Simulation summary

According to r2SCAN+rVV10, the reaction 1/2 Cl2(g) → Cl(surface) on Pd(100) surface carrying 9.9 adsorbed chlorine atoms per nm², with no termination before adsorption (surface area of 1.21 nm² per cell) (remark: this method missed its lab check; its electronic state is in doubt; r2SCAN+rVV10's magnetism here may be an artefact) has an integral reaction energy at this coverage, averaged from zero coverage of -1.67 eV and a ΔE<sub>r</sub> averaged over the coverage interval starting at 6.6 nm⁻² and ending at this coverage of -0.79 eV.

According to r2SCAN+rVV10, a loss peak (mostly the O-H stretch of weakly hydrogen-bonded OH bonded to Si; the highest in wavenumber of 3 such) in the infrared difference spectrum (after less before, reacting groups only, field normal to the surface, 20 cm-1 line width) of the step O-MoOCl3* + NH3 → O-MoOCl2(NH2)* + HCl (earlier: MoOCl4 binds at O-H and loses Cl as HCl) on hydroxylated α-cristobalite SiO<sub>2</sub>(101) (single silanols, 4.9 OH/nm²) (in-plane cell area of 1.6 nm²) (remark: such values missed their lab check in r2SCAN+rVV10; the product may have lower forms) has a harmonic frequency of 3789 cm^-1.